First-principles data

crystal & space group & system & method & result \\
\hline
CuMoO₄-III & - & - & HSE06 & calculated minimum direct band gap 3.36 eV \\
Ba₂Cu₂Se₃ & P1̄ & - & r2SCAN & total magnetic moment per atom 0.00 μB/atom \\
ordered Sn₀.₁₂₅Ge₀.₈₇₅P₂ & Pm & (100) surface plane & r2SCAN & E_surf 0.04 J m-2 \\
Ca₂TiTcO₆ & P2₁/c & - & r2SCAN & formation enthalpy -2.94 eV per atom \\